Simulation summary

ωB97X-D3(BJ) run on the reactant complex of the gas-phase abstraction IrCl3 + SiCl3 → IrCl2 + SiCl4, quartet finished: Ir-Cl bond length (bond that breaks during the reaction) = 2.22 Å, Mayer bond order for the iridium–chlorine bond that undergoes cleavage in the reaction = 1.05, Si–Cl distance (bond formed in the reaction) = 3.30 Å, MBO(Si–Cl) for the bond formed during the reaction = 0.10
r2SCAN+rVV10//rev-vdW-DF2 run on AlCp adsorbed on Al/Ru-terminated RuAl(110) (remark: the same calculation in rev-vdW-DF2 missed its lab check on binding energies; an adsorbate's ring lies on the surface, and has nearly left its metal; the slab's lower magnetic state isn't used) finished: G_ads (harmonic), 10 Pa, 200 °C = -1.99 eV, G_ads (harmonic), 10 Pa, 300 °C = -1.71 eV, G_ads (harmonic), 10 Pa, 400 °C = -1.44 eV
r²SCAN run on amorphous In-Ga-Zn-O (In:Ga:Zn = 1:3:2), O atom (bonded to 2 Ga and 1 Zn; 3.35 Å from the defect) at an O vacancy (charge 0; the missing O was bonded to 2 In and 1 Ga; nearest metals In at 1.3 Å, In at 1.8 Å, Ga at 2.9 Å, Zn at 3.3 Å and Zn at 3.5 Å) (remark: not checked against measurements; a learned potential made the glass; with the core hole its sign may differ) finished: O 1s BE shift (initial state only) vs. mean O BE of the defect-free film = -0.16 eV, initial-state O 1s core-level binding energy shift relative to the same atom in the defect-free structure = 0.08 eV
r2SCAN+rVV10 run on slab model of the orthorhombic Pca21 ZrO2 (001) surface (free-standing, 6 cation layers), polar axis along c, 1×2 supercell (53 Å²) with 2 OH⁻ adsorbed on the positive surface and 2 H⁺ on the negative surface, 2 Nd substituting for Zr and 1 oxygen vacancy, dopants in the outermost cation layer of the negative polar surface (remark: not checked against measurements; sensitive to the arrangement of H) finished: change in E_vac(positive polar face) − E_vac(negative polar face) due to doping = -0.18 eV
HSE run on HfZrO4 [Pc], C on O's site next to Sc on Hf's site, an ordered alloy, in its lowest form at each charge (remark: not checked against measurements) finished: defect relaxation volume in charge state -1 at EF = E_VBM = 6.9 Å3, charge-state -1 relaxation volume, Fermi level pinned to the conduction band edge = 5.2 Å3, slope of defect formation energy vs. (001) biaxial tensile strain, charge state -1, Fermi level at VBM = -72 meV/%, strain derivative of the defect formation energy under uniaxial tension along [100], charge state -1, Fermi level at the VBM = 79 meV/%
RPBE//r2SCAN+rVV10 run on bare monoclinic ZrO2(001), etch step (*Cl)3(*O)(*OH)ZrCl → the surface without it + ZrCl4(g) (ZrCl4 leaving; once the site has reacted with 4 HCl), 1.07 nm² cell (remark: not checked against measurements; the surface is metastable, as it has a lower form) finished: ΔE_rxn (to separated products) = 0.29 eV
PBEsol at r2SCAN's lattice run on 3C-SiC [F-43m], interstitial Si, 3C polytype, charge 0, C2v symmetry, local vibrational mode: the 2nd highest of 4, mostly of atoms other than the defect's Si (remark: may lie within the host's longitudinal optical band) finished: harmonic vibrational frequency = 974 cm⁻¹
r²SCAN run on beryllium- and hafnium-codoped wurtzite GaN, with 4.17% and 4.17% of cation sites occupied, respectively, fully relaxed, single Ga44Be2Hf2N48 SQS (remark: the same calculation in r2SCAN+rVV10 missed its lab check) finished: εxx^∞ (x ⊥ c) = 5.43, high-frequency dielectric constant parallel to the c axis = 5.60
HSE run on an N dangling bond (backed by two Si) with added CH3 near the interface of nitrided SiO2 on Si(001), 2.0 Å into the amorphous SiO2 from interface 2 (remark: one site in one model) finished: net spin moment, q = 0 = 0.00 μB
RPBE//rev-vdW-DF2 run on reaction Al(dmap)Cl* → AlCl* + dmap* on Al-terminated NiAl(100), dmap: 1-dimethylamino-2-propoxide (remark: DFT didn't follow the whole path) finished: intrinsic activation energy of the surface step, from the adsorbed reactant = 0.67 eV
binary-encounter-Bethe (BEB) theory on Hartree-Fock orbitals with an ωB97M-V threshold run on gaseous RhCl(PF3)2, name: chlorobis(trifluorophosphine)rhodium (remark: not checked against measurements) finished: electron-impact total ionization cross section (TICS) at 10 eV = 0.0799 Å²
r²SCAN run on InAl3As4 [P-43m, no. 215], Ca_Al, ordered alloy finished: minimum Ca–As interatomic distance in charge state 0 = 2.76 Å, Ca dopant offset from the lattice site at q = 0 = 0.34 Å, minimum Ca–As interatomic distance in charge state -1 = 2.77 Å, Ca dopant offset from the lattice site at q = -1 = 0.04 Å